Simulation summary

At the HSE06 hybrid DFT level, the vacancy–La complex (Va_{O}–La_{Zr}) in zirconium orthosilicate (I41/amd, no. 141) (charge 0, spin 1/2, about Cs symmetry) (remark: this charge is never the stable one) shows a summed spin population Σρ(La) of 0.07 electrons, a summed spin population Σρ(O) of 0.31 electrons, a summed spin population Σρ(Si) of 0.55 electrons and a summed spin population Σρ(Zr) of 0.07 electrons.